crystal & space group & system & method & remark & result & experiment \\
\hline
CdSnF₆ & R-3 & conduction electrons & HSE06+SOC & - & S at carrier concentration 1e+18 cm⁻³ and T = 300 K -410 uV/K; S at carrier concentration 1e+19 cm⁻³ and T = 300 K -219 uV/K; S at carrier concentration 1e+20 cm⁻³ and T = 300 K -72 uV/K & - \\
Ag₂ZnFeF₇ & Imma & - & r2SCAN+U & - & root-mean-square displacement of iron atoms along a at 298 K 0.077 Å; rms displacement of Fe along the b axis at 298 K 0.084 Å; square root of the c-axis mean-square displacement (MSD) of Fe at 298 K 0.095 Å; root-mean-square displacement of fluorine atoms along a at 298 K 0.132 Å; rms displacement of F along the b axis at 298 K 0.149 Å; square root of the c-axis mean-square displacement (MSD) of F at 298 K 0.150 Å & - \\
Mn₄SiO₇ & P6₃ & at T = 300 K & r2SCAN+U & - & median vg of heat-carrying phonons along the direction of lowest κ 2.4 km s⁻¹; median τph (heat carriers, lowest-κ direction) 11 ps & - \\
Bi₂TiO₅ & Pnma & - & r2SCAN meta-GGA & has imaginary modes & static relative permittivity 38.0 & - \\
Ho₂CdGe₂ & P4/mbm & - & r2SCAN meta-GGA & - & phonon energy at which the cumulative resistivity at 77 K reaches 50% of its total 12 meV & - \\
YCrWO6 & Pna21 & - & r2SCAN+U & - & root-mean-square displacement of tungsten atoms along a at 298 K 0.050 Å; rms displacement of W along the b axis at 298 K 0.052 Å; square root of the c-axis mean-square displacement (MSD) of W at 298 K 0.049 Å; root-mean-square displacement of oxygen atoms along a at 298 K 0.071 Å; rms displacement of O along the b axis at 298 K 0.071 Å; square root of the c-axis mean-square displacement (MSD) of O at 298 K 0.068 Å & - \\
Nb₂MoO₆ & P2/c & - & r2SCAN+U & - & maximum phonon frequency 733 cm⁻¹; highest zone-center longitudinal optical phonon frequency 733 cm⁻¹; phonon band centre 367 cm⁻¹; Debye temperature from the mean lattice vibrational frequency 704 K; widest gap in the phonon density of states 0 cm⁻¹; E_ZPE 68.2 meV per atom & - \\
Ga₂S₃ & Imm2 & - & r2SCAN meta-GGA & - & theoretical direct band gap 2.08 eV & Ga2S3 (Cc): band gap = 2.8 eV \\
half-Heusler TaCoSn & - & - & r2SCAN meta-GGA & - & wavenumber of the highest-lying longitudinal polar phonon 316 cm⁻¹ & - \\
B₄CO₄ & I-4 & - & r2SCAN meta-GGA & - & max. thickness-shear k² 2.7 %; largest effective e31 of a substrate-clamped film 0.73 C/m2; maximum harvesting FOM (e31,f)²/(ε_0ε_r) 8.1 GPa & - \\
MnPtTeO₆ & P-31c & - & r2SCAN+U & - & √⟨u²⟩ per Cartesian component for Mn at 0 K 0.044 Å; √⟨u²⟩ per Cartesian component for Pt at 0 K 0.025 Å; √⟨u²⟩ per Cartesian component for Te at 0 K 0.028 Å; √⟨u²⟩ per Cartesian component for O at 0 K 0.053 Å & - \\
Pb₂O₃ & P2₁/c & - & r2SCAN meta-GGA & - & axial thermal expansivity (1/a)(da/dT) at 300 K 7.9 ×10⁻⁶ K⁻¹; thermal expansion coefficient along the b axis at 300 K 12.8 ×10⁻⁶ K⁻¹; linear thermal expansion coefficient along the c axis at 300 K 2.0 ×10⁻⁶ K⁻¹ & - \\
Ge7Si9 & Pm & electrons & r2SCAN+SOC & The undoped crystal's own electrons and holes change the coefficient by 10 μV/K or more up to 10¹⁸ per cm³ at 600 K and up to 10¹⁹ at 900 K, and the second set's often at heavier doping and lower temperature too. Those values hang on the gap, and on giving electrons and holes the same relaxation time. r2SCAN usually makes a gap too narrow. HSE06 gives these bands a gap of 0.95 eV & S at carrier concentration 1e+18 cm⁻³ and T = 600 K -558 uV/K; S at carrier concentration 1e+19 cm⁻³ and T = 600 K -377 uV/K; S at carrier concentration 1e+20 cm⁻³ and T = 600 K -195 uV/K; S at carrier concentration 1e+21 cm⁻³ and T = 600 K -75 uV/K & - \\
K3Si(NO3)F6 & P63/mmc & holes & HSE06+SOC & The holes are so heavy that they may hop rather than move in bands, which the calculation assumes & maximum power factor per unit relaxation time (PF/τ) at 300 K 6.4 ×10¹⁰ W/(m K² s); maximum power factor per unit relaxation time (PF/τ) at 600 K 7.3 ×10¹⁰ W/(m K² s); maximum power factor per unit relaxation time (PF/τ) at 900 K 6.2 ×10¹⁰ W/(m K² s) & - \\
ordered Hg₀.₇₅Cd₀.₂₅Te & Pmn2₁ & at T = 300 K & r2SCAN+rVV10 & - & wavenumber below which modes carry 50% of the heat in a polycrystal with 100 nm grains 33 cm⁻¹; wavenumber below which modes carry 90% of the heat in a polycrystal with 100 nm grains 77 cm⁻¹ & - \\
alpha-Na₃PS₄ & - & - & HSE06 hybrid DFT & - & high-frequency dielectric constant ε∞ 3.78; n 1.95; refractive index anisotropy (Δn) 0.010; normal-incidence reflectivity from ε∞ 0.103; electronic polarisability 19.6 Å³ per formula unit & - \\